Simulation summary

Ti4CuInC2 (space group P-6m2) by PET-OMAD-S (machine-learned potential) → volume 13.6 Å³ per atom
CoPt$_{8}$ (space group I4/mmm), +1.5% biaxial strain in the (001) plane by hybrid DFT (HSE06) → volume 15.1 Å³ per atom
Pt$_{2}$SeS (space group Fmmm), -1.5% uniaxial strain along [100] by DFT (PBEsol) → volume 19.6 Å³ per atom
Ag$_{2}$ZnSiS$_{2}$Se$_{2}$ (space group C2) by DFT (r2SCAN) → volume 22.3 Å³ per atom